First-principles data

r2SCAN+rVV10 gives TaO2(NO3) (Cmme) a cell volume per atom of 16.5 Å³ per atom. DFT (r2SCAN) gives NbMnAuSnSi (Pmc21) a magnetization M of 0.45 μB/atom.